First-principles data

Task: estimate the r2SCAN+rVV10 result for the etch step H(g) → H (on its neighbour Si), with the surface's Ge-Si parted (the first reaction of H• near the Ge-Si back bond of (*Si)2(*SiF)GeF) on 2×1-reconstructed Si0.5Ge0.5(100) surface, one F per dimer atom (near the site: one Si atom starts bonded to Si at 2.35, Ge at 2.39, Ge at 2.40, Ge at 2.40 Å, 1.22 nm² cell) (remark: not checked against measurements; one random arrangement of the alloy).
Answer: reaction energy (from the separated reactants to the product) -1.24 eV

Task: estimate the optB88-vdW//rev-vdW-DF2 result for the surface reaction NH3* → NH2* + H* on the (111) face of rhodium at an initial methylcyclopentadienyl (MeCp) coverage of 1.9 nm⁻² (1.57 nm² cell) (remark: not checked against measurements).
Answer: reaction energy (each species adsorbed separately) 0.12 eV